DFT results

SnSTe in No. 156, 2D sheet, 1-layer
functional: PBE+D3(BJ)
electronic density of states near the Fermi level (within about 0.2 eV): 0.408 states/eV per atom